Simulation summary

* gaseous VI⁻, quartet, anion of: vanadium monoiodide: ωB97X-D3(BJ) (remark: a ground state's spin is unsure) V–I interatomic distance 2.687 Å
* 4H-silicon carbide, O–As defect pair (O_i–As_Si), 4H polytype, charge 0, spin 1/2, on the quasi-cubic site of Si, about C1 symmetry, nucleus: C with 4 Si at 1.88 to 1.90 Å, 3.52 Å from the atom with the most spin: r2SCAN on HSE06 geometries (remark: this charge is never the stable one; probably depends on the cell's size; in a test radical the isotropic part was over 25% off the all-electron value) A_iso(¹³C) 33.4 MHz, axial component b of the carbon-13 hyperfine tensor (A∥ = a + 2b) 0.25 MHz
* amorphous In-Ga-Zn-O (In:Ga:Zn = 2:1:1), In atom (bonded to 5 O; 3.13 Å from the defect) at an O vacancy (charge 0; the missing O was bonded to 3 In; nearest metals In at 1.7 Å, In at 1.9 Å, In at 2.3 Å, In at 3.1 Å and Ga at 3.3 Å): r²SCAN (remark: such values missed their lab check, which had only other elements; a learned potential made the glass) quadrupole coupling constant C_Q of ¹¹⁵In 94 MHz, quadrupolar asymmetry 0.58
* the aqueous cleavage of the Si-O bond of Si(OH)3-OHf(OH)3 (a cluster model of a silicate of Hf) by water (helped by H3PO4), 3 further explicit waters, etchant at 1 mol/L, associative path: PBE0-D3(BJ)/SMD//B3LYP-D4 (remark: this method missed its lab check; includes the metal's uptake of water; the metal may hold too few waters; forms with a further bridge, which can be much lower, were left out) G(reactant complex) − G(separated reactants) at 25 °C -70.8 kJ/mol, relative Gibbs energy of TS1 (Si-O bond forming and H transfer, 25 °C, separated reactants taken as zero) 15.1 kJ/mol, ΔG for forming the first intermediate, an adduct, from the separate reactants at 25 °C 6.3 kJ/mol, Gibbs free energy of the second transition state (H transfer) relative to the separated reactants at 25 °C 9.4 kJ/mol, ΔG(IM2) relative to isolated reactants (adduct, T = 25 °C) 15.4 kJ/mol, Gibbs energy ΔG of the post-reactive complex relative to the reactants at infinite separation (25 °C) -61.3 kJ/mol
* amorphous SiO2 with 4.1 OH per nm², reaction O-H* + Ru(EtCp)(NC4H4) → O-Ru(NC4H4)* + EtCpH (Ru(EtCp)(NC4H4) = (ethylcyclopentadienyl)(pyrrolyl)ruthenium), 1.45 nm² cell: optB88-vdW//r2SCAN+rVV10 (remark: not checked against measurements; one patch of a glass that a learned potential made; the reference surface relaxed to a lower form; the slab has a lower form) energy of the adsorbed products relative to the separated reactants -0.31 eV, reaction energy from the separated reactants to the separated products 2.01 eV, reaction energy from the separated reactants to the separated products, with the surface annealed 1.46 eV, energy required to desorb the gaseous product 2.32 eV
* α-silicon nitride (space group P31c, trigonal), Na on the Si site (Na_Si), substitutional on Wyckoff letter c (multiplicity 6), nitrogen coordination number 4, mean neighbour distance 1.74 Å: r²SCAN (remark: this charge state isn't settled) Bader charge of the Na atom in charge state +3 0.86 e, Bader charge of the Na atom in charge state 0 0.86 e, Bader charge of the Na atom in charge state -1 0.86 e, Bader charge of the Na atom in charge state -2 0.85 e, Bader charge of the Na atom in charge state -3 0.82 e
* low-density amorphous InGaZnO4 (5.24 g/cm³), O atom (neighbours Ga at 1.85 Å (which has 3 O), Ga at 1.91 Å (4 O), In at 2.40 Å (5 O); 2.74 Å from the defect) at an O vacancy holding one H (charge 0; as H on metal; the missing O was bonded to 2 Ga and 1 Zn; nearest metals Ga at 1.7 Å, Ga at 1.8 Å, Zn at 3.1 Å, Zn at 3.4 Å and In at 3.8 Å): HSE06 on r2SCAN geometries (remark: a learned potential made the glass; this form is never the stable one in HSE06) s-orbital spin population in the atom's PAW sphere 0.006 electrons, on-site p spin magnetisation within the PAW radius 0.065 electrons
* gas-phase ion-pair dissociation e⁻ + C2H5Cl → C2H5⁺ + Cl⁻ + e⁻, parent molecule: chloroethane: r2SCAN-D4//ωB97X-D3(BJ) (remark: not checked against measurements) 0 K thermochemical threshold energy 8.13 eV